DFT results

With GGA-PBEsol, we obtain for Pb2HgSSe2 (P3m1) a formation energy from the elements of -0.26 eV/atom.